Simulation summary

Formula & Symmetry & Functional & Remark & B$_{0}$ [GPa] & measured \\
\hline
Ca-Pd-Au-Ga compound CaPdAuGa & R3m & PET-OMAD-S (machine-learned potential) & - & 57 & - \\
HgCu$_{2}$SiSe$_{4}$ & I$\bar{4}$2m & PET-MAD-S 1.6 (machine-learned potential) & - & 63 & - \\
ordered In$_{0.5}$Ga$_{0.5}$Se & P$\bar{1}$ & SevenNet-0 (machine-learned potential) & - & 14 & - \\
Ni2PtB3 & C2/m & PET-OMat-S (machine-learned potential) & - & 185 & - \\
GaRbSbH & P3m1 & SevenNet-0+D3(BJ) (machine-learned potential) & - & 27 & - \\
Fe-Cu-Zn compound FeCuZn$_{6}$ & P4/mmm & SevenNet-0 (machine-learned potential) & not the ground state & 104 & - \\
AlGa$_{3}$N$_{2}$P$_{2}$ & Cm & DFT-PBEsol & - & 118 & - \\
aluminum boride (AlB$_{2}$) & P6/mmm & DFT-r2SCAN & - & 196 & bulk modulus 170 GPa \\
Ti5Pt3 & P-4m2 & PET-MAD-S 1.6 (machine-learned potential) & - & 169 & - \\
cesium yttrium selenide (CsYSe$_{2}$) & R$\bar{3}$m & PET-OMAD-S (machine-learned potential) & - & 37 & - \\
Hf-Mn-Co-Rh compound HfMnCoRh & F$\bar{4}$3m & PET-OMat-S (machine-learned potential) & - & 150 & - \\
KTlSeS & Ima2 & DFT-PBEsol & - & 23 & - \\
rubidium rhodium fluoride (Rb$_{3}$RhF$_{6}$) & R$\bar{3}$ & DFT-PBEsol & - & 33 & - \\
zirconium niobium molybdenum sulfide (ZrNb$_{2}$MoS$_{8}$) & P3m1 & rVV10 & - & 50 & - \\
Ba3SrLi3AgAs4 & Cm & PET-MAD-S 1.6 (machine-learned potential) & - & 42 & - \\
B33 AlZr & - & DFT-PBEsol & - & 114 & - \\
W-Al compound W$_{2}$Al & I4/mcm & DFT-r2SCAN & - & 247 & - \\
Rb$_{2}$HSeI & P2$_{1}$/m & DFT-PBEsol & - & 11 & - \\
CdSrOTe & Cmc2$_{1}$ & MACE-MPA-0+D3(BJ) (machine-learned potential) & - & 44 & - \\
Ti-Ta-Nb compound TiTaNb & I4mm & PET-OMat-S (machine-learned potential) & - & 130 & - \\
thallium telluride (Tl$_{2}$Te$_{5}$) & I4/m & DFT-PBEsol & - & 19 & - \\
MgSnO3 & R3c & PET-OMAD-S (machine-learned potential) & - & 160 & - \\
In2GaAlSb2AsP & Cm & SevenNet-l3i5 (machine-learned potential) & - & 48 & - \\
Y-Li-Ag compound YLi$_{4}$Ag & F$\bar{4}$3m & DFT-PBEsol & - & 32 & - \\